[DFT-r2SCAN] amorphous InGaZnO4, In atom (bonded to 6 O; 3.20 Å from the defect) at an O vacancy holding one H (charge -1; as H on metal; the missing O was bonded to 1 In and 3 Zn; nearest metals In at 1.4 Å, Zn at 2.2 Å, Zn at 2.4 Å, Zn at 3.0 Å and In at 3.2 Å) (remark: not checked against measurements; a learned potential made the glass; metals trap two of the electrons, and in HSE06 such forms are almost never as stable as charge +1; includes a lasting rearrangement of the glass; without the cell's charged background, about 0.2 eV higher per unit of positive charge; with the core hole its sign may differ): initial-state In 1s core-level shift (CLS) from the mean In binding energy in the defect-free film = -0.11 eV, In 1s binding energy shift without final-state effects, relative to the same atom in the absence of the defect = 0.12 eV